Simulation summary

hybrid DFT (HSE06) gives a pair made of substitutional Hf on the In site and a Ga monovacancy in indium gallium zinc oxide (P2/m) (Ga and Zn ordered in rows, charge -1, spin 1/2, on the In site with 6 O at a mean 2.19 Å, about C1 symmetry, nucleus: Zn with 4 O at 1.95 to 2.00 Å, 1.96 Å from the atom with the most spin, the higher in isotropic coupling's size of 2 such) (remark: the isotropic part lacks core polarization) an isotropic ⁶⁷Zn hyperfine coupling a of -18.0 MHz and an axial ⁶⁷Zn hyperfine coupling b (A∥ = a + 2b) of -1.89 MHz.

PBEsol on HSE06 geometries predicts that a pair made of substitutional N on the O site and an O monovacancy in B4 zinc(II) oxide (charge +2, spin 1/2, about Cs symmetry, nucleus: Zn with 1 N at 1.88 Å and 2 O at 1.89 Å, 1.88 Å from the atom with the most spin) (remark: the isotropic part lacks core polarization) has an isotropic ⁶⁷Zn hyperfine coupling a of -25.7 MHz and an axial ⁶⁷Zn hyperfine coupling b (A∥ = a + 2b) of -4.14 MHz.